Calculated properties

193Ir Mössbauer spectroscopy of TaNiIrZn in F-43m was studied in r2SCAN meta-GGA, where its quadrupole splitting (Ir) equals 0.15 mm/s, its field gradient Vzz (Ir) equals 0.98 ×10²¹ V/m² and its field gradient's asymmetry (Ir) equals 0.00.
Mg3Cr3O8 in R-3m was studied in r2SCAN meta-GGA, where its Curie temperature equals 108 K, its mean field temperature equals 155 K, its Curie Weiss temperature equals 155 K, its magnon bandwidth equals 44 meV, its spin wave stiffness equals 66 meV Å² and its exchange stiffness equals 1.5 pJ/m.